DFT results

| crystal | case | functional | shortest Pt-Pt bond distance [Å] | maximum Pt–Pt bond length [Å] | bond length between surface Pt and adsorbate O [Å] |
|---|---|---|---|---|---|
| bare Pt(111) | surface Pt atom (bonded to 9 Pt, and to O of the adsorbate; level with the adsorbate-free surface's top heavy atom) beside intact adsorbed EtOH, coverage 0.94 per nm² | r2SCAN+rVV10 | 2.79 | 2.83 | 2.28 |